Q: What does r²SCAN+rVV10 give for an Ag(111) coating on MgTiO<sub>3</sub>(0001) (ilmenite structure)?
A: The interfacial separation is 2.43 angstrom.

Q: What does HSE06 with r²SCAN's spin-orbit shift give for a PtSe<sub>2</sub>/MoO<sub>3</sub> heterobilayer (remark: unreliable, as it has next to no gap)?
A: The calculated band gap of MoO<sub>3</sub> is 3.04 eV and the calculated band gap of PtSe<sub>2</sub> is 1.74 eV.

Task: estimate the r²SCAN+rVV10 with HSE06 band edges result for SrZnF<sub>4</sub>(101) deposited on hexagonal MoS<sub>2</sub>(0001).
Answer: VBM of SrZnF<sub>4</sub> relative to MoS<sub>2</sub> -3.26 eV and CBM of SrZnF<sub>4</sub> relative to MoS<sub>2</sub> 2.95 eV

Task: estimate the r2SCAN result for D019 Ti3In (space group P63/mmc).
Answer: shear modulus of elasticity 49 GPa and modulus of elasticity 130 GPa

Q: What does r²SCAN+rVV10 with HSE06 band edges give for a PtSeS/MoSe<sub>2</sub> heterobilayer?
A: The CBM of PtSeS relative to MoSe<sub>2</sub> is -0.667 eV.

Q: What does r2SCAN give for an Al<sub>3</sub>Mo gate electrode on amorphous ZrO<sub>2</sub> (remark: a learned potential made the glass)?
A: The workfunction of the detached gate metal is 4.16 eV and the unrelaxed W<sub>sep</sub> is 2.06 J/m².

Q: What does r²SCAN+rVV10 with HSE06 band edges give for ZnF<sub>2</sub>(100) deposited on GaAs(110)?
A: The VBM of ZnF<sub>2</sub> relative to GaAs is -4.85 eV and the CBM of ZnF<sub>2</sub> relative to GaAs is 0.00100 eV.

Q: What does r²SCAN+rVV10 give for the Sn(101)/Cs(110) interface?
A: The work of separation per unit area is 0.805 J/m², the closest atomic contact across the interface is 3.65 angstrom and the Φ(Sn) − Φ(Cs) is 1.97 eV.

Task: estimate the r²SCAN+rVV10 result for the Cs<sub>2</sub>PbCl<sub>6</sub>(110)/Cu<sub>2</sub>SnS<sub>3</sub>(010) interface.
Answer: work of separation per unit area 0.747 J/m², closest atomic contact across the interface 2.26 angstrom and dipole potential step across the interface 1.13 eV

Q: What does r²SCAN+rVV10 give for the bcc W(110)/Ta<sub>3</sub>B<sub>2</sub>(110) interface?
A: The work of separation per unit area is 7.36 J/m², the closest atomic contact across the interface is 2.29 angstrom and the Φ(W) − Φ(Ta<sub>3</sub>B<sub>2</sub>) is 0.0432 eV.

Q: What does r²SCAN+rVV10 give for the CaF<sub>2</sub>(111)/KAs(010) interface?
A: The work of separation per unit area is 0.188 J/m², the closest atomic contact across the interface is 2.72 angstrom and the dipole potential step across the interface is 0.448 eV.

Q: What does r²SCAN+rVV10 give for the Au(111)/YCuS<sub>2</sub>(001) interface (remark: this method failed a lab check: work of separation)?
A: The work of separation per unit area is 0.636 J/m².